{"compound": "Au1 Cu3 In8", "space_group": "Pm-3m, No. 221", "method": "rMS-RPBEl", "remark": "doubtful", "ΔE_mix vs. Fm-3m AuIn2 and Fm-3m CuIn2 [meV atom⁻¹]": -1.173}